baddeleyite-type hafnium oxide, indium atom occupying a hafnium lattice site neighboring an indium atom occupying a hafnium lattice site, charge state 0 by r2SCAN (remark: such values missed their lab check, which had only other elements) → initial-state Hf 4f binding-energy shift from the perfect crystal (one atom 3.4 Å from the defect's centre) 0.19 eV, initial-state Hf 4f binding-energy shift from the perfect crystal (one atom 4.2 Å from the defect's centre) 0.20 eV, initial-state Hf 4f binding-energy shift from the perfect crystal (mean over 2 atoms 4.5 Å from the defect's centre) -0.03 eV
HfZrO4 (space group Pc), Sc on Hf's site next to a vacancy of O, polar orthorhombic phase, Hf and Zr in alternate (001) planes, charge +1, on the O site with 2 Hf at 2.04 to 2.13 Å and 1 Zr at 2.17 Å by r2SCAN (remark: such values missed their lab check, which had only other elements; the frozen core may make Hf's shifts 10 to 20% too large) → initial-state Hf 4f binding-energy shift from the perfect crystal (one atom 3.2 Å from the defect's centre) 0.08 eV